Task: estimate the HSE06 result for interstitial O near the interface of amorphous SiO2 on amorphous InGaZnO4 (1.7 Å into the amorphous InGaZnO4 from interface 2, bonded to 1 O at charge +2, bonded to 1 Ga + 1 In + 1 Zn at charge -2) (remark: one site in one model; this method missed its lab check).
Answer: isotropic hyperfine coupling constant A_iso of the 17O nucleus with the most spin density, charge state -1 -39.3 MHz